[r²SCAN] C14 Re₂Gd: mass density = 15.63 g/cm^3, signed distance to the hull of all other phases (positive above) = -110 meV per atom, crystal binding energy relative to isolated atoms = 6.49 eV/atom, density of states at the Fermi energy = 0.78 per eV per atom
[r²SCAN] monoclinic PdLaKO₃ (C2/m, monoclinic): mass density = 5.75 g/cm^3, signed distance to the hull of all other phases (positive above) = -14 meV per atom, crystal binding energy relative to isolated atoms = 5.08 eV/atom
[r2SCAN+U] monoclinic IrNiBa₂O₆ (C2/m, monoclinic): mass density = 7.54 g/cm^3
[r²SCAN] BaSn(AsO4)2 (P321): mass density = 4.84 g/cm^3, crystal binding energy relative to isolated atoms = 4.67 eV/atom
[r2SCAN+rVV10] rhombohedral Pb₂Tl₂Sb₂Te₃ (R3̄m, rhombohedral), nonmagnetic calculation: mass density = 7.70 g/cm^3, crystal binding energy relative to isolated atoms = 2.94 eV/atom, density of states at the Fermi energy = 0.11 per eV per atom
[r²SCAN] rhombohedral Ti₃Li₃O₇ (R3, rhombohedral): mass density = 3.72 g/cm^3, signed distance to the hull of all other phases (positive above) = 36 meV per atom, crystal binding energy relative to isolated atoms = 5.93 eV/atom
[r2SCAN+U] monoclinic VOF (Cm, monoclinic): mass density = 4.33 g/cm^3, signed distance to the hull of all other phases (positive above) = 10 meV per atom [expt.: VOF (rutile, P42/mnm): density = 4.46 g/cm³ (directly observed density)]
[GGA-PBE] tetragonal Be₄Ni₄Tm (I4/mmm, tetragonal): mass density = 7.19 g/cm^3, signed distance to the hull of all other phases (positive above) = 60 meV per atom, density of states at the Fermi energy = 0.44 per eV per atom